rhombohedral GeTe(11-20)/MoSe2(0001) / r2SCAN+rVV10 / interfacial work of separation: 0.292 J m-2 / closest atomic contact across the interface: 3.54 Å / interface dipole barrier: -0.0488 eV
2D heterostructure Sb2Te2Se/SnS / r2SCAN+rVV10 with HSE06 band edges (remark: this method failed a lab check: barrier for holes) / barrier height for holes going from SnS to Sb2Te2Se: 0.0201 eV